Within DFT-r2SCAN, Al$_6$WTa [Cmmm, orthorhombic] is found to have a theoretical density of 7.179 g cm⁻³, an average nearest-neighbour interatomic distance of 2.695 Å, an average distance from Ta to its 12 nearest neighbors of 2.788 Å and an average distance from W to its 12 nearest neighbors of 2.786 Å.

Within DFT-r2SCAN, GaAlNi$_8$Y$_4$Ge$_6$ [I$\bar{4}$2m, tetragonal] is found to have a theoretical density of 7.158 g cm⁻³, an average nearest-neighbour interatomic distance of 2.496 Å, a unit-cell parameter a of 5.677 Å, a c of 19.55 Å, an average distance from Ga to its 4 nearest neighbors of 2.390 Å and an average distance from Al to its 4 nearest neighbors of 2.387 Å.

As measured, YAsO4 (I41/amd) has a density of 4.866 g/cm³ (chernovite, single crystal, calculated from X-ray cell) and a = 7.039, c = 6.272 Å (chernovite, single crystal). chernovite (YAsO$_4$) was studied in DFT-PBEsol, where its theoretical density equals 4.815 g cm⁻³, its average nearest-neighbour interatomic distance equals 1.805 Å, its unit-cell parameter a equals 7.064 Å, its c equals 6.298 Å and its average distance from As to its 4 nearest neighbors equals 1.709 Å.

Pt2MgGa2 [Cm] was studied in DFT-r2SCAN, where its theoretical density equals 10.96 g cm⁻³, its average nearest-neighbour interatomic distance equals 2.584 Å, its average distance from Mg to its 6 nearest neighbors equals 2.721 Å and its average distance from Ga to its 6 nearest neighbors equals 2.654 Å.

Within DFT-r2SCAN, AuAgY$_2$Ba$_2$Te$_6$ [Amm2, orthorhombic] is found to have a theoretical density of 6.473 g cm⁻³, an average nearest-neighbour interatomic distance of 2.954 Å, a unit-cell parameter a of 11.50 Å, a b of 4.505 Å, a c of 15.09 Å and an average distance from Ag to its 4 nearest neighbors of 2.801 Å.

Within DFT-r2SCAN, Be$_2$Si$_2$PSbAs$_2$ [P1, triclinic] is found to have a theoretical density of 3.978 g cm⁻³, an average nearest-neighbour interatomic distance of 2.257 Å, a unit-cell parameter a of 6.590 Å, a b of 6.609 Å, a c of 7.640 Å and an average distance from Si to its 4 nearest neighbors of 2.406 Å.

Within rev-vdW-DF2, SbAsP$_6$ [Pm, monoclinic] is found to have a theoretical density of 3.787 g cm⁻³, an average nearest-neighbour interatomic distance of 2.380 Å, an average distance from As to its 3 nearest neighbors of 2.389 Å and an average distance from Sb to its 3 nearest neighbors of 2.551 Å.

Within DFT-PBEsol, Cu$_2$Pd$_3$Ni$_3$Pt$_4$ [I4/mmm, tetragonal] is found to have a theoretical density of 14.63 g cm⁻³, an average nearest-neighbour interatomic distance of 2.605 Å, a unit-cell parameter a of 3.799 Å, a c of 22.06 Å, an average distance from Pd to its 12 nearest neighbors of 2.659 Å and an average distance from Ni to its 12 nearest neighbors of 2.658 Å.